3C-SiC [F-43m], neutral C vacancy, 54-atom cell, Si-rich growth conditions by GGA-PBE -> formation enthalpy 3.9 eV
Sc3AlN4 [P4/mmm], neutral O interstitial, 32-atom cell, from the pure elements by r²SCAN (remark: doubtful: it includes the strain energy of another functional's geometry) -> formation enthalpy -0.9 eV
WMoSTe3 [P3m1], neutral S-on-Te antisite (site 1 of 3), +2.4% biaxial strain in the (0001) plane of the ordered structure, 24-atom supercell, referenced to the pure elements by TPSS (remark: doubtful: it includes the strain energy of another functional's geometry) -> formation enthalpy -0.9 eV
InAlN2 [I-42d], neutral In vacancy, 32-atom supercell, referenced to the pure elements by GGA-PBE -> formation enthalpy 5.2 eV
TiPdSi2 [Pmc21], neutral Ti vacancy, 32-atom supercell, referenced to the pure elements by optB88-vdW (remark: doubtful: it includes the strain energy of another functional's geometry) -> formation enthalpy 1.3 eV
SbInSeTe2, neutral Te vacancy (next to 3 Sb) in a sheet, 35-atom cell, from the pure elements by PET-OMAD-S+D3(BJ) (machine-learned potential) -> formation enthalpy 1.1 eV
Pb8SSe3Te4 [C2/m], neutral Te vacancy (site 1 of 2), 32-atom cell, from the pure elements by PET-OMat-S (machine-learned potential) -> formation enthalpy 2.0 eV
In2GaSbAs2 [P3m1], neutral As self-interstitial, 36-atom supercell, referenced to the pure elements by r²SCAN -> formation enthalpy 2.6 eV